HSE06 run on H_i in a-In-Si-O (In:Si = 5:1), site-averaged (8 sites), 1 In around each site (remark: a learned potential made the glass; probably too shallow; leaves out levels buried in the valence band) finished: filled Kohn-Sham level of H relative to the conduction band minimum, charge -1 = -1.90 eV